{"formula": "amorphous Zr₀.₆Y₀.₄O₁.₈/GaN interface", "xc": "r²SCAN with hybrid band edges", "remark": "a learned potential made the glass", "hole barrier [eV]": 1.151}
{"formula": "tetragonal Zr₃Ge(110) on hexagonal WS₂(0001)", "xc": "r²SCAN+rVV10 with HSE06 band edges", "remark": "this method failed a lab check: a barrier's change between two metals on one substrate", "electron barrier [eV]": 0.57, "hole barrier [eV]": 0.93}
{"formula": "monolayer GeS on TaS2", "xc": "r²SCAN+rVV10", "unrelaxed work of separation [J/m²]": 0.376, "spacing [Å]": 2.966, "work function of the contact [eV]": 6.103, "change of vacuum level on adding the sheet [eV]": -0.725}
{"formula": "InAs/InAs₁₋ₓPₓ (x = 0.375) on InAs(110)", "xc": "HSE06 + spin-orbit coupling", "electron barrier from the first layer into the second [eV]": 0.108, "hole barrier from the first layer into the second [eV]": 0.103, "calculated first layer's gap [eV]": 0.300, "calculated second layer's gap [eV]": 0.510}
{"formula": "Zn0.3125Cd0.6875S0.4375Te0.5625/ZnTe on ZnTe(001)", "xc": "HSE06 + spin-orbit coupling", "electron barrier from the first layer into the second [eV]": 0.909, "hole barrier from the first layer into the second [eV]": -0.327, "calculated first layer's gap [eV]": 1.407, "calculated second layer's gap [eV]": 1.989}
{"formula": "6H-SiC(0001̄)/Ag₃Sb interface", "xc": "r²SCAN with HSE06 band edges", "remark": "this method failed its lab check", "electron barrier [eV]": 2.56, "hole barrier [eV]": 0.35}
{"formula": "tetragonal WB(001)/bct Pa(101) stack", "xc": "r²SCAN+rVV10", "work of separation [J/m²]": 4.27, "shortest distance across [Å]": 2.46, "contact potential [eV]": 1.04}
{"formula": "crystalline HfNbN2 on amorphous Al2O3 with 7 O/nm² between them", "xc": "r²SCAN", "remark": "a learned potential made the glass; this method failed its lab check", "effective work function [eV]": 5.111}
{"formula": "trigonal ZrS₂(0001)/cubic CaF₂(111) stack", "xc": "r²SCAN+rVV10", "work of separation [J/m²]": 0.30, "shortest distance across [Å]": 3.28, "interface dipole [eV]": -0.14}
{"formula": "largely disordered CrHf on amorphous ZrO2", "xc": "r²SCAN", "remark": "a learned potential made the glass", "work function of the parted electrode [eV]": 3.704, "unrelaxed work of separation [J/m²]": 4.974}
{"formula": "Si0.59375Ge0.3125Sn0.09375/Si0.1875Ge0.8125 on Si0.1875Ge0.8125(001)", "xc": "HSE06 + spin-orbit coupling", "electron barrier from the first layer into the second [eV]": 0.278, "hole barrier from the first layer into the second [eV]": -0.203, "calculated first layer's gap [eV]": 0.850, "calculated second layer's gap [eV]": 0.926}
{"formula": "Ge(111)/Zr₃Au interface", "xc": "r²SCAN", "interface energy [J/m²]": -1.09}
{"formula": "Au(111)/Pb-terminated tetragonal perovskite-structured PbTiO₃(100) stack", "xc": "r²SCAN+rVV10 with HSE06 band edges", "electron barrier [eV]": 2.11}
{"formula": "Pm-3m TiIr3(111) on Fm-3m ScB12(111)", "xc": "r²SCAN+rVV10", "work of separation [J/m²]": 6.07, "shortest distance across [Å]": 2.18, "contact potential [eV]": 0.05}
{"formula": "β-(AlₓGa₁₋ₓ)₂O₃ (x = 0.25)/β-(AlₓGa₁₋ₓ)₂O₃ (x = 0.625) on β-Al₁.₂₅Ga₀.₇₅O₃(001)", "xc": "a dielectric-dependent hybrid + spin-orbit coupling", "remark": "this method failed a lab check: barrier for holes", "hole barrier from the first layer into the second [eV]": 0.182}
{"formula": "Pb(111)/B-type pentoxide-structured Nb₂O₅(100) stack", "xc": "r²SCAN+rVV10", "spacing [Å]": 2.68}
{"formula": "rhombohedral Bi₂Se₃(0001)/tetragonal Ba₂HfS₄(001) heterojunction", "xc": "r²SCAN+rVV10 with HSE06 band edges", "valence offset (film less substrate) [eV]": -0.48}
{"formula": "Fm-3m TiC(100) on R3m InGaZnO4(11-20)", "xc": "r²SCAN+rVV10 with HSE06 band edges", "remark": "this method failed a lab check: a barrier's change between two metals on one substrate", "electron barrier [eV]": 0.57, "hole barrier [eV]": 2.42}
{"formula": "I-42d CuGaSe2(101) on Cmc21 SrBi2Ta2O9(110)", "xc": "r²SCAN+rVV10 with HSE06 band edges", "valence offset (film less substrate) [eV]": 2.16, "conduction offset (film less substrate) [eV]": -0.22}
{"formula": "Si(111)/HfB₂ interface", "xc": "r²SCAN", "interface energy [J/m²]": 1.86}
{"formula": "Cd₃Nb electrode on amorphous ZrO₂", "xc": "r²SCAN", "remark": "a learned potential made the glass", "work function of the parted electrode [eV]": 3.840, "unrelaxed work of separation [J/m²]": 0.753}
{"formula": "CoIr on amorphous HfO2", "xc": "r²SCAN with HSE06 band edges", "remark": "a learned potential made the glass; doubtful", "hole barrier [eV]": 3.274}
{"formula": "monolayer TiS3 on Ru(11-20)", "xc": "r²SCAN+rVV10", "remark": "the sheet didn't stay whole", "unrelaxed work of separation [J/m²]": 5.089, "spacing [Å]": 1.684, "work function of the contact [eV]": 4.464, "change of vacuum level on adding the sheet [eV]": 0.413}
{"formula": "O-terminated diamond(001)/HfN interface", "xc": "r²SCAN with HSE06 band edges", "remark": "this method failed its lab check", "electron barrier [eV]": 3.80, "hole barrier [eV]": 1.50}